| Formula | Symmetry | System | Theory | Remark | Result |
|---|---|---|---|---|---|
| Ir₃Sn₇ | Im-3m | Pt-on-Ir substitution, 1-in-12 replacement | r2SCAN+rVV10 | - | density of states within about 0.4 eV of the Fermi energy 0.292 states/eV per atom |
| Hf₂Ge | I4/mcm | Ga-on-Ge substitution, 1-in-8 replacement | PBEsol | - | density of states within about 0.4 eV of the Fermi energy 0.511 states/eV per atom |
| Ti₁₂SnPb₃ | Imm2 | - | PBEsol | - | density of states within about 0.4 eV of the Fermi energy 1.208 states/eV per atom; G_VRH 36.03 GPa; Hill Young's modulus E_H 98.25 GPa; maximum zone-centre phonon frequency ω_max of the modelled cell 272.6 cm⁻¹; formation energy referenced to the Cmcm phases of Ti₃Sn and Ti₃Pb 0.437 meV atom⁻¹; ν_VRH 0.363 |
| Hf₂PdSi₂ | Immm | - | BEEF-vdW | - | density of states within about 0.4 eV of the Fermi energy 0.551 states/eV per atom |
| La₂Zn₆Ge₃ | P-62m | Ga-on-Zn substitution (7-fold site), 1-in-18 replacement | r²SCAN | - | density of states within about 0.4 eV of the Fermi energy 0.218 states/eV per atom |
| T′-La₄Ni₃O₈ | - | Fe-on-Ni substitution (site 1 of 2), 1-in-6 replacement | HSE06 | - | density of states within about 0.4 eV of the Fermi energy 0.043 states/eV per atom; spin polarisation in the vicinity of the Fermi level 86.03 %; net magnetic moment of the simulation cell (spin only) 8 Bohr magnetons; maximum spin magnetic moment on a single atom 3.490 Bohr magnetons |
| Hf₄IrPd | P4/mcc | Au-on-Pd substitution, 1-in-4 replacement | PBEsol | - | density of states within about 0.4 eV of the Fermi energy 1.105 states/eV per atom |
| WGeSi | P4mm | Al-on-Si substitution (next to 1 Ge, 4 Si and 5 W), 1-in-16 replacement | PBEsol | - | density of states within about 0.4 eV of the Fermi energy 0.213 states/eV per atom |
| Sr₃Al₂Sn₄ | C2/m | In-on-Al substitution, 1-in-6 replacement | MS2 | - | density of states within about 0.4 eV of the Fermi energy 0.218 states/eV per atom |
| NbMo7 | R-3m | - | HSE06 | - | density of states within about 0.4 eV of the Fermi energy 0.404 states/eV per atom |
| inverse Heusler Mn2CoGa | F-43m | - | N12 | doubtful | density of states within about 0.4 eV of the Fermi energy 0.600 states/eV per atom; spin polarisation in the vicinity of the Fermi level 57.68 %; maximum spin magnetic moment on a single atom 2.396 Bohr magnetons |
| CaRhAsF | P4/nmm | - | PBEsol | - | density of states within about 0.4 eV of the Fermi energy 0.477 states/eV per atom |